Calculated properties

[PBEsol on HSE06 geometries] diamond-cubic germanium in No. 227, In-vacancy complex (In_Ge–V_Ge), at the measured lattice, charge 0, spin 1/2, about C2h symmetry, nucleus: Ge with 4 Ge at 2.45 to 2.46 Å, 8.22 Å from the atom with the most spin, mean of 2 alike (remark: probably depends on the cell's size; sensitive to the k-mesh; the isotropic part lacks core polarization): ⁷³Ge Fermi contact hyperfine interaction = -4.66 MHz, ⁷³Ge anisotropic hf coupling A_aniso (A∥ = A_iso + 2A_aniso) = -0.16 MHz